Q: What does SOGGA give for ordered ZnS0.75Se0.25 [Pmm2, orthorhombic]?
A: The static dielectric constant is 9.3.

Task: estimate the PBEsol result for rutile SnO2 [P42/mnm] (remark: doubtful).
Answer: static dielectric constant 12.5
In the lab, it shows a static permittivity of 14 (cassiterite, natural mineral, dielectric-liquid separation method).

Task: estimate the r2SCAN+D3(BJ) result for KLi2F3 [I4/mmm, tetragonal].
Answer: static dielectric constant 7.2

Q: What does PBEsol give for zinc-blende BP (uniaxial ε_[110] = +2%, ε⊥ = 0)?
A: The static dielectric constant is 9.5.
Experimentally, unstrained BP (zincblende, F-43m) has a static permittivity of 11 (300 K).

Task: estimate the r²SCAN result for Li2CdSnS4 [I-42m, tetragonal] (biaxially strained by +3% in the (001) plane).
Answer: static dielectric constant 8.1

Task: estimate the r²SCAN result for ordered MgSe0.2Te0.8 [I-4m2, tetragonal] (biaxially strained by -1% in the (001) plane).
Answer: static dielectric constant 7.2

Q: What does PBEsol give for Ga2Al3P3Sb2 [Imm2] (remark: doubtful)?
A: The static dielectric constant is 13.4.

Q: What does PBEsol give for RbK2LaBr6 [R3, rhombohedral]?
A: The static dielectric constant is 5.7.